{"formula": "AlN (wurtzite), Zn content 8.33% and Ti content 8.33% of cation sites", "case": "+3% biaxially strained (0001) film, disorder represented by a single Al40Zn4Ti4N48 SQS, concerted polarization flip through the flat-layered hexagonal structure", "xc": "r²SCAN+rVV10", "mean anion travel with respect to the cation sublattice [Å]": 1.028, "Z* of an anion averaged over its travel [e]": -3.08}
{"formula": "HCOOH* dissociation to HCOO* and H* on Rh(211) with 1.7 preadsorbed methylcyclopentadienyl groups per nm²", "case": "A = 1.78 nm²", "xc": "harmonic transition-state theory on rev-vdW-DF2", "remark": "this method missed its lab check on clean surfaces' barriers; the layer has a lower arrangement that the search missed", "log10 k_fwd (s⁻¹) at 200 °C": 12.0, "log10 k_fwd (s⁻¹) at 300 °C": 12.2, "log10 k_fwd (s⁻¹) at 400 °C": 12.4, "lg(k_rev/s⁻¹) at 300 °C, site-normalised, unit coverages": 3.1}
{"formula": "clean m-ZrO2(-111)", "case": "ligand transfer O* + COF2 → O-COF* + F*, which hands F to a top Zr atom (originally bonded to 6 O), cell area 1.33 nm²", "xc": "r²SCAN+rVV10", "remark": "not checked against measurements; a higher saddle may lie on the way; a lower path may exist; the ligand ends on another atom; the saddle covers only a later part of the step", "activation energy Ea, referenced to the adsorbed state [eV]": 0.13, "ETS − E_separated reactants [eV]": -1.67}
{"formula": "hafnium(IV) carbide", "sg": "Fm-3m, cubic", "case": "Hf-site Ti", "xc": "r²SCAN", "Bader charge on Ti [e]": 1.81, "magnetic moment on the Ti atom [Bohr magnetons]": 0, "trace of the relaxation volume tensor [Å3]": -4.2, "minimum Ti-C distance [Å]": 2.28}
{"formula": "H-terminated Si0.5Ge0.5(100)-(2×1) with one H per dimer atom", "case": "etch step (*Ge)(*Si)(*SiH)GeH + H2O(g) → (*Ge)(*Si)GeH(OH) + *SiH2 (H2O breaking the Ge-Si dimer bond), at the Ge initially bonded to H (1.54 Å), Si (2.40 Å), Si (2.46 Å) and Ge (2.44 Å), breaking its 2.46 Å bond, 1.22 nm² cell", "xc": "transition-state theory on r²SCAN+rVV10", "remark": "this method missed its lab check on barriers; one random arrangement of the alloy", "log₁₀ of the barrier-crossing rate (s⁻¹ per free site) from the gas phase at 25 °C and 1 Torr": -18.9, "log₁₀ of the barrier-crossing rate (s⁻¹ per free site) from the gas phase at 250 °C and 1 Torr": -9.5, "log₁₀ of the barrier-crossing rate (s⁻¹ per free site) from the gas phase at 600 °C and 1 Torr": -4.3, "log10(k/s⁻¹) for barrier crossing from the adsorbed state at 25 °C": -13.2, "log10(k/s⁻¹) for barrier crossing from the adsorbed state at 250 °C": -2.4}
{"formula": "N2 adsorbed on Ru(0001) precovered with 1.9 chd per nm²", "case": "1.59 nm² cell, chd: 1,3-cyclohexadiene", "xc": "rev-vdW-DF2", "sum of net atomic Bader charges over the adsorbate [e]": -0.34, "ΔΦ_ads [eV]": 0.41, "ω_max of the adsorbate (harmonic) [1/cm]": 2057}
{"formula": "ferroelectric Pca2_1 ZrO2(001) film sandwiched between Mo(110) electrodes under short-circuit conditions", "case": "8 cation planes thick, bcc Mo strained to fit the film, abrupt single-domain model, polarization counted from cubic fluorite, with 1/2 O removed for each outermost cation at its top interface, polarized toward the top interface", "xc": "r²SCAN+rVV10", "remark": "the same calculation in HSE06 missed its lab check", "electron injection barrier at the electrode from which the polarization points away [eV]": 1.38, "electron barrier Φe at the interface with positive bound polarization charge [eV]": 1.04, "p-type SBH (polarization away from the interface) [eV]": 3.04, "p-type SBH (polarization into the interface) [eV]": 3.39}
{"formula": "wurtzite GaN", "sg": "P63mc", "case": "Be on Ga's site next to Sc on Ga's site, charge -1, atom: Sc with 4 N at 2.04 to 2.11 Å, part of the defect", "xc": "r²SCAN", "ground-state Bader charge of Sc [e]": 1.87}
{"formula": "α-cristobalite SiO2(101) surface with 4.9 single silanol groups per nm²", "case": "O atom (in C3H8O3V; bonded to H and V; donating an H bond to O) of the adsorbed product of the step O-VO(OiPr)2* + H2O → O-VO(OH)(OiPr)* + iPrOH (earlier: VO(OiPr)3 binds at O-H and loses OiPr as iPrOH), adsorbate coverage of 0.61 per nm²", "xc": "PBEsol ΔSCF on r²SCAN+rVV10 geometries", "remark": "its lab check passed, but had no case like this; the product may have lower forms", "O 1s binding energy (referenced to the vacuum level of the adsorbate-free surface, calibrated to one measured line) [eV]": 537.48, "oxygen 1s core-electron binding energy shift (ΔCEBE) from the same level in the substrate [eV]": -0.46}
{"formula": "H interstitial near the interface between Al2O3 and In-terminated InAs(001)", "case": "0.1 Å into the amorphous Al2O3 from interface 2, the lower cation-terminated (001) face of InAs against Al2O3, bonded to 1 O at charge +1, bonded to 1 O at charge -1, Fermi level at the VBM of InAs, against H2 molecules", "xc": "r²SCAN", "remark": "one site in one model; includes a wider rearrangement of the stack; an unsure charge correction; not checked against measurements", "defect formation energy in charge state +1 [eV]": -1.01}
{"formula": "the aqueous cleavage of the Ge-Si bond of GeH2(SiH3)-SiH3 (a cluster model of SiGe) by OH⁻", "case": "1 further explicit water, etchant at 1 mol/L, direct path with no adduct", "xc": "B3LYP-D4/C-PCM", "remark": "this method missed its lab check; with so few waters the barrier may be far off; ωB97M-V's barriers for Ge and SiGe are far above those from measured etch rates", "Gibbs free energy increase at 25 °C between the two points that define the ωB97M-V barrier [kJ/mol]": 97.1}
{"formula": "pristine molybdenum (110) substrate", "case": "C atom (bonded to 3 H and Hf, and to 3 Mo of the surface) of intact adsorbed Hf(MeCp)2Me(OMe), adsorbate coverage of 0.65 per nm²", "xc": "PBEsol ΔSCF on r²SCAN+rVV10 geometries", "remark": "not checked against measurements; partly dissociated, with a bond stretched by over 18%; at best metastable, as a reacted form is lower", "core-level C 1s binding-energy shift (relative to C bonded to 3 H and Hf in gaseous Hf(MeCp)2Me(OMe), after adding the adsorbate-free surface's work function) [eV]": 1.46}
{"formula": "monoclinic HfO2", "sg": "P21/c", "case": "C on O's site next to Lu on Hf's site, charge +3, on the O site with 3 Hf at 2.04 to 2.14 Å, atom: C with 2 O at 1.32 to 1.33 Å and 2 Hf at 2.39 to 2.65 Å, part of the defect", "xc": "r²SCAN ΔSCF", "remark": "such values missed their lab check; less sure, as charge may have moved towards the hole", "C 1s binding energy minus that of interstitial carbon in charge state +4 [eV]": -3.35, "core-hole screening contribution to the C 1s binding-energy shift with respect to the carbon interstitial with charge +4 [eV]": -0.48}
{"formula": "bare wurtzite ZnO(10-10)", "case": "surface Zn atom (bonded to 3 O, and to N of the adsorbate; 0.1 Å above the adsorbate-free surface's top heavy atom; one of 2 alike) beside the adsorbed product of the step SiH(NMe2)3 → SiH(NMe2)2* + NMe2*, coverage 0.75 per nm²", "xc": "r²SCAN+rVV10", "remark": "the product may have lower forms", "smallest bonded Zn–O distance [Å]": 1.92, "distance from Zn to its farthest bonded O neighbor [Å]": 2.06, "d(Zn–N_ads) [Å]": 2.07}
{"formula": "Zn4SeS3", "sg": "P-43m, cubic", "case": "Se-site N, alloy with an ordered atomic arrangement", "xc": "HSE06 + a hydrogenic model with r²SCAN's band mass", "remark": "not converged with the cell's size; a lower state may be missing; the host's gap may be too narrow; not checked against measurements", "acceptor ionization energy (0/−1) [eV]": 0.15, "transition level ε(0/−1) measured down from the CBM [eV]": 2.88}
{"formula": "amorphous InGaZnO4 with a low mass density of 4.75 g cm⁻³", "case": "O atom (neighbours Ga at 1.81 Å (which has 4 O), Zn at 1.90 Å (4 O), Zn at 1.92 Å (4 O)), quenched sample no. 5, free of defects, convolved with a 1 eV broadening function, energies calibrated on the observed peak of ZnO", "xc": "r²SCAN with a full core hole", "remark": "such values missed their lab check; a learned potential made the glass", "oxygen K-edge XAS onset (0.25 Mb cross-section threshold) [eV]": 532.57, "O K-edge XAS centroid (528–548 eV) [eV]": 538.57, "energy of the 1st of 2 peaks in the oxygen K-edge X-ray absorption spectrum [eV]": 535.0, "energy position of oxygen K-edge XANES peak 2 of 2 [eV]": 547.0}